According to DFT-HSE06, a neutral Cu-site vacancy (VCu) in Al2ZnCu4Ti (P4/mmm) (32-atom cell) has a near-Fermi-level density of states (DOS, window half-width ≈ 0.4 eV) of 0.325 states/eV per atom.
At the DFT-r2SCAN level, MgPb3SnS5 (R3m) shows an electron band mass of 0.28 m0.
At the DFT-PBEsol level, a Tl substitutional on Cd (TlCd) in chalcopyrite CdSiAs2 (1 in 8) shows a ΔE_sub of 1.09 eV.
At the DFT (LDA) level, an As substitutional on Se (AsSe) (site 3 of 4) in HgCd2Se2Te (Cm) (1 in 12) (remark: doubtful: it includes the strain energy of another functional's geometry) shows a ΔE_sub of 1.59 eV.